DFT results

[ωB97M-V//ωB97X-D3(BJ)] gaseous Mg(CF3), name: (trifluoromethyl)magnesium (remark: not checked against measurements): adiabatic electron affinity = 1.61 eV
[r²SCAN] MoP [P-6m2, hexagonal], unsupported 0.8-nm-thick nanosheet with (0001) faces, made, 5-atomic-layer slab with two Mo-terminated surfaces (remark: magnetic here, unlike the bulk, perhaps spuriously): relaxed interlayer spacing (layers 1 and 2 from the top) = 1.420 Å, relaxed interlayer spacing (layers 2 and 3 from the top) = 1.659 Å, relaxed interlayer spacing (layers 3 and 4 from the top) = 1.659 Å
[HSE06 on r2SCAN geometries] amorphous InGaZnO4, O atom (neighbours Zn at 1.92 Å (which has 4 O), In at 2.08 Å (5 O), In at 2.08 Å (5 O); 3.91 Å from the defect) at an O vacancy (charge 0; the missing O was bonded to 2 In and 2 Zn; nearest metals In at 1.4 Å, Zn at 1.8 Å, In at 2.4 Å, Zn at 2.8 Å and In at 3.8 Å) (remark: such values missed their lab check; a learned potential made the glass): quadrupole coupling C_Q of ¹⁷O = -3.12 MHz, field-gradient asymmetry η = 0.46
[r2SCAN-D4//ωB97X-D3(BJ)] splitting of a free PO2H molecule into neutral P(O)H and O fragments (remark: not checked against measurements): bond dissociation energy at 0 K = 6.00 eV
[r²SCAN] Mo [Im-3m], Ni on Mo's site next to a vacancy of Mo, in the lowest form on its migration path (remark: the same calculation in PBEsol missed its lab check): isotropic principal value of the elastic dipole (positive if it expands the crystal) = -16.7 eV
[HSE] monoclinic HfO2 [P21/c], C on O's site next to C on O's site, charge +1, spin 1/2, on the O site with 3 Hf at a mean 2.08 Å and the O site with 3 Hf at a mean 2.08 Å, about C1 symmetry, nucleus: C with 1 C at 1.30 Å and 3 Hf at 2.29 to 2.62 Å, part of the defect and with the most spin: principal ¹³C hyperfine value (smallest in size) = -19.8 MHz, principal ¹³C hyperfine value (middle in size) = -23.0 MHz, principal ¹³C hyperfine value (largest in size) = 46.0 MHz, core-polarization part of the isotropic ¹³C hyperfine coupling = -22.8 MHz
[rev-vdW-DF2//r2SCAN+rVV10] AlMe2Cl adsorbed on fluorinated bixbyite In2O3(111), with 10.1 F per nm², molecularly adsorbed at 0.56 per nm² (remark: not checked against measurements; one of several forms of this termination; a bond of the surface opens): adsorption energy (against half a free [AlMe2Cl]2 molecule) = -1.51 eV
[rev-vdW-DF2 with HSE06 band edges] FeSi-type RuSi, W interstitial (W_i), Δμ_i = 0 for all elements, relative to the elemental phases (remark: an unsure finite-size correction; a lower state may be missing; not checked against measurements): formation energy with Fermi level in mid gap = 7.17 eV, most stable charge with Fermi level in mid gap = 2 e
[r2SCAN+rVV10//rev-vdW-DF2] surface reaction CH3C(C)CCH2(ads) + O(ads) → CH3C(C)CCH(ads) + OH(ads) on Ru(0001) (remark: not checked against measurements): reaction energy (each species adsorbed separately) = 0.42 eV
[ωB97M-V//r2SCAN+rVV10] beta-ZrF4 (100), reaction Zr* + 4 F* + 2 Hdmae(g) → Zr vacancy + ZrF2(dmae)2(g) + 2 HF(g) (dmae = 2-dimethylaminoethoxide) at a top Zr atom (originally bonded to 6 F), 1.54 nm^2 surface supercell (remark: r2SCAN+rVV10 missed its lab check on which materials etch): overall reaction energy per atom removed = 3.14 eV
[optB88-vdW//rev-vdW-DF2] surface reaction CH2CHCH2(ads) + O(ads) → CH2CHCH(ads) + OH(ads) on Co(0001) (remark: the same calculation in rev-vdW-DF2 missed its lab check): activation barrier from the separately adsorbed reactants = 1.19 eV
[GGA-PBEsol] hydroxylated alpha-Al2O3 (0001) carrying 15.3 × 10¹⁴ bridging OH/cm², band of the rock of CH3 bonded to Si (the 2nd highest in wavenumber of 3 such; 2 modes per cell) at the reacting site after the step O-H* + SiMe3(NMe2) → O-SiMe3* + HNMe2, supercell cross-section 1.4 nm² (remark: not checked against measurements; the product may have lower forms): infrared intensity (per cell, field normal to the surface) = 2.9 km/mol
[r2SCAN+rVV10] HCl adsorbed on amorphous SiO2 with 4.1 Si-CH3 per nm², coverage 0.69 per nm², intact (remark: one small patch, and a learned potential made the glass): net Bader charge on the adsorbate = -0.02 e, vacuum level shift on adsorption = 0.11 eV
[ωB97X-D3(BJ)] gaseous Ru(allyl)2(CO)2, name: bis(allyl)dicarbonylruthenium: shortest Ru-C distance (center to ligand) = 1.901 Å, longest Ru-C distance (center to ligand) = 2.241 Å, C-Ru-C angle = 96 degrees, smallest C-Ru-allyl angle = 95 degrees, largest C-Ru-allyl angle = 127 degrees, allyl-Ru-allyl angle = 119 degrees
[r2SCAN+rVV10] t-phase (P42/nmc) Hf0.5Zr0.5O2 with La and Sc dopants on 6.25% and 6.25% of the cation sites and compensating vacancies on 3.12% of the O sublattice, no applied stress, one SQS realization with cell contents Hf14Zr14La2Sc2O62 (remark: the tetragonal cell is distorted, and is tetragonal only on average): mean Born effective charge of La = 4.22 e, mean Born effective charge of Hf = 5.20 e, mean Born effective charge of Zr = 5.38 e, mean Born effective charge of Sc = 3.96 e, mean Born effective charge of O = -2.65 e
[GGA-PBEsol] Ge-doped antipolar orthorhombic Pbca Hf0.5Zr0.5O2 with 6.25% of the cation sites occupied by Ge, epitaxially strained to the (001) plane of the polar phase at -2% biaxial strain, in its own lowest-energy orientation, single Hf15Zr15Ge2O64 SQS (remark: not checked against measurements): shortest edge of the pseudocubic cell = 4.914 Å, middle edge of the pseudocubic cell = 5.094 Å, longest edge of the pseudocubic cell = 5.162 Å
[r2SCAN + a Boltzmann size-effect model] V3PN [Cmcm], (101) top surface, current along [10-1], single crystal with fully diffuse surfaces (remark: not checked against measurements; its bulk resistivity comes from a calculation that missed its lab check; the mean free path is too short for Boltzmann transport to be reliable): square-wire resistivity at 295 K (5 nm wide) = 69.1 μΩ cm, square-wire resistivity at 295 K (10 nm wide) = 60.5 μΩ cm, square-wire resistivity at 295 K (20 nm wide) = 56.4 μΩ cm
[harmonic transition-state theory on r2SCAN+rVV10//rev-vdW-DF2] reaction H2* + F* → HF* + H* on Si-terminated C54-TiSi2(111) (remark: the same calculation in rev-vdW-DF2 missed its lab check on barriers; DFT didn't follow the whole path): log10 of the forward rate constant in s⁻¹ (200 °C, per site at unit coverages) = -2.5, log10 of the forward rate constant in s⁻¹ (300 °C, per site at unit coverages) = -0.5, log10 of the forward rate constant in s⁻¹ (400 °C, per site at unit coverages) = 0.9, log10 of the backward rate constant in s⁻¹ (300 °C, per site at unit coverages) = 8.1
[r2SCAN+rVV10//rev-vdW-DF2] *SiCl2(CH3)2 → *SiCl(CH3)2 + *Cl over W(110) (remark: not checked against measurements): reaction energy (each species adsorbed separately) = -2.13 eV
[PBEsol on HSE06 geometries] diamond-cubic Ge [Fd-3m], vacancy of Ge, at the measured lattice, charge -3, spin 1/2, about C1 symmetry, nucleus: Ge with 4 Ge at 2.45 to 2.49 Å, 4.31 Å from the atom with the most spin (remark: probably depends on the cell's size; sensitive to the k-mesh): net spin on the atom (in its Voronoi cell) = 0.030 electrons
[harmonic transition-state theory on r2SCAN+rVV10//rev-vdW-DF2] the reaction CH3N(C)CH3* → CH3N(C)CH2* + H* on Cu(111) (remark: the same calculation in rev-vdW-DF2 missed its lab check on barriers): log10 of the forward rate constant in s⁻¹ (200 °C) = -3.8, log10 of the forward rate constant in s⁻¹ (300 °C) = -1.1, log10 of the forward rate constant in s⁻¹ (400 °C) = 0.8, log10 of the backward rate constant in s⁻¹ (300 °C, per site at unit coverages) = 8.0
[r²SCAN] [1-210](10-15) STGB of hcp Os (remark: not checked against measurements): work of separation to the crystal's plain, relaxed faces = 5.20 J/m², work of cleaving the perfect crystal on the boundary's planes = 7.47 J/m²
[HSE06 on r2SCAN geometries] Si [Fd-3m, cubic], Bi dopant on the Si lattice site at the Shockley partial with 90° between its line and Burgers vector, Burgers vector 1/6⟨112⟩, line along ⟨110⟩, glide plane (111), core structure: glide set, with the double-period reconstruction, one defect per 15.4 Å of line (remark: the same calculation in r2SCAN missed its lab check): binding energy to the dislocation (positive if they attract, Fermi level 0.09 eV above the valence band) = 0.46 eV, binding energy to the dislocation (positive if they attract, Fermi level 0.97 eV above the valence band) = 0.46 eV
[r2SCAN+rVV10] aluminum and niobium co-doped tetragonal-phase HfO2 (P42/nmc), at 6.25% and 6.25% of cation sites, respectively, epitaxially strained to the (001) plane of the polar phase at -2% biaxial strain, in its own lowest-energy orientation, single Hf28Al2Nb2O64 SQS (remark: this method missed its lab check; the tetragonal cell is distorted, and is tetragonal only on average): mean static permittivity (at fixed strain) = 28.1, static permittivity normal to the film (at fixed strain, with its fourfold axis along the film's normal) = 17.4, lowest principal static permittivity (at fixed strain) = 17.3, middle principal static permittivity (at fixed strain) = 28.4, highest principal static permittivity (at fixed strain) = 38.6
[scalar-relativistic r2SCAN] H–Mn pair (neutral atoms, isolated), pair energy minus the sum of the isolated-atom energies, lowest state found (remark: not checked against measurements): interaction energy (0.05 Å apart) = 5046.9 eV, interaction energy (0.07 Å apart) = 3203.3 eV, interaction energy (0.1 Å apart) = 1902.4 eV, interaction energy (0.125 Å apart) = 1346.0 eV, interaction energy (0.15 Å apart) = 1002.5 eV, interaction energy (0.2 Å apart) = 608.5 eV
[optB86b-vdW] 0°-aligned HfSe2-on-GaSe heterobilayer with AbbA-BcA stacking order, site order bottom to top, uppercase = anion, coherently strained layers (remark: not checked against measurements): valence band maximum relative to the vacuum above = -5.695 eV, conduction band minimum relative to the vacuum above = -5.134 eV
[PBE0-D3(BJ)//ωB97X-D3(BJ)] reaction ZnCl2(g) + SiH4(g) → Zn(SiH3)Cl(g) + HCl(g) (remark: not checked against measurements): reaction enthalpy at 298 K = 76.3 kJ/mol
[harmonic transition-state theory on optB88-vdW//rev-vdW-DF2] reaction Rh(acac)3* → Rh(CH3C(O)CHC(CH2)O)(acac)2* + H* on Rh(111) precovered with 0.6 acac per nm², 1.57 nm² cell, acac: acetylacetonate (remark: the same calculation in rev-vdW-DF2 missed its lab check on clean surfaces' barriers; may be too fast, as any rise to the separated fragments isn't counted): log10 of the forward rate constant in s⁻¹ (200 °C) = 9.0, log10 of the forward rate constant in s⁻¹ (300 °C) = 9.7, log10 of the forward rate constant in s⁻¹ (400 °C) = 10.2
[LDA] tetragonal (P42/nmc) ZrO2 with Ce on 6.25% of the cation sites, clamped to the polar phase's (111) plane at +2% biaxial strain, in its own lowest orientation, one quasi-random Zr30Ce2O64 cell (remark: not checked against measurements): mean optical permittivity = 5.70
[ωB97M-V//ωB97X-D3(BJ)] dissociative attachment process e + SnH3Cl → Cl + SnH3⁻ in the gas phase (remark: not checked against measurements): thermochemical threshold energy at 0 K = 2.10 eV
[r²SCAN] β-Ga2O3 [C2/m, monoclinic], C interstitial (C_i), charge +2, C1 symmetry, local vibrational mode: the highest of 3, mainly a stretch of O-C (remark: its lab check passed, but had no case like this): harmonic wavenumber = 1480 cm-1, harmonic wavenumber (¹³C in place of ¹²C at the defect's C) = 1445 cm-1, harmonic wavenumber (¹⁸O in place of ¹⁶O at an O 1.26 Å from the defect's C) = 1450 cm-1
[r2SCAN-D4//ωB97X-D3(BJ)] the gas-phase dissociative electron attachment e⁻ + NiCl(OH) → Ni(OH) + Cl⁻ (remark: not checked against measurements): thermochemical threshold energy at 0 K = 0.90 eV